With the RPA on the bulk modulus (on r2SCAN's orbitals), we obtain for pseudobrookite O5Sc2Ti a RPA bulk modulus of 177 GPa.
With the RPA on the bulk modulus (on r2SCAN's orbitals), we obtain for P2TiW (space group Imm2, orthorhombic) a RPA bulk modulus of 193 GPa.
Calculations on CuRh2Ti (space group P4/mmm, tetragonal) with the RPA on the bulk modulus (on r2SCAN's orbitals) yield a RPA bulk modulus of 210 GPa.
With the RPA on the bulk modulus (on r2SCAN's orbitals), we obtain for AgAlSe4Zn2 (space group I-42m, tetragonal) a RPA bulk modulus of 64 GPa.
With the RPA on the bulk modulus (on PBEsol's orbitals), we obtain for As2BaNa4 (space group R-3m, rhombohedral) a RPA bulk modulus of 28.6 GPa.
With the RPA on the bulk modulus (on r2SCAN's orbitals), we obtain for ordered chalcopyrite P2SnZn a RPA bulk modulus of 73.3 GPa. Experiment gives P2SnZn (I-42d) a bulk modulus of 69.4 GPa (chalcopyrite, 298 K).
With the RPA on the bulk modulus (on r2SCAN's orbitals), we obtain for NbNi15Sb4 (space group C2/m, monoclinic) a RPA bulk modulus of 190 GPa.
With the RPA on the bulk modulus (on r2SCAN's orbitals), we obtain for GaPdY (space group Pnma, orthorhombic) a RPA bulk modulus of 107.3 GPa.
With the RPA on the bulk modulus (on r2SCAN's orbitals), we obtain for layered perovskite O4Sr2Ti a RPA bulk modulus of 140 GPa.
Calculations on YGa3N4 (space group Cm) with the RPA on the bulk modulus (on r2SCAN's orbitals) yield a RPA bulk modulus of 156.8 GPa.
With the RPA on the bulk modulus (on r2SCAN's orbitals), we obtain for NbNi12Sb3 (space group P4/mmm, tetragonal) a RPA bulk modulus of 181 GPa.
Calculations on AsSe4Y5 (space group Immm, orthorhombic) with the RPA on the bulk modulus (on r2SCAN's orbitals) yield a RPA bulk modulus of 85.4 GPa.
Calculations on Pd5Sr (space group P6/mmm, hexagonal) with the RPA on the bulk modulus (on r2SCAN's orbitals) yield a RPA bulk modulus of 117 GPa.
Calculations on Ca3O6W (space group P2_1/c, monoclinic) with the RPA on the bulk modulus (on r2SCAN's orbitals) yield a RPA bulk modulus of 132 GPa.
Calculations on Ge3Ta5 (space group I4/mcm, tetragonal) with the RPA on the bulk modulus (on r2SCAN's orbitals) yield a RPA bulk modulus of 214 GPa.
Calculations on O4Zn2Zr (space group P4_322, tetragonal) with the RPA on the bulk modulus (on r2SCAN's orbitals) yield a RPA bulk modulus of 173 GPa.
Calculations on orthorhombic Ag3Sn with the RPA on the bulk modulus (on r2SCAN's orbitals) yield a RPA bulk modulus of 97.8 GPa.
Calculations on MoPt2Si3 (space group Pmc2_1, orthorhombic) with the RPA on the bulk modulus (on r2SCAN's orbitals) yield a RPA bulk modulus of 210 GPa.
Calculations on wurtzite-derived N2TiZn with the RPA on the bulk modulus (on r2SCAN's orbitals) yield a RPA bulk modulus of 164 GPa.
With the RPA on the bulk modulus (on r2SCAN's orbitals), we obtain for Ag2HgS4Si (space group I-42m, tetragonal) a RPA bulk modulus of 66.6 GPa.
With the RPA on the bulk modulus (on r2SCAN's orbitals), we obtain for Li4CaSb2 (space group R-3m) a RPA bulk modulus of 36.2 GPa.
Calculations on Mg3MoN4 (space group Pmn2_1, orthorhombic) with the RPA on the bulk modulus (on r2SCAN's orbitals) yield a RPA bulk modulus of 122 GPa.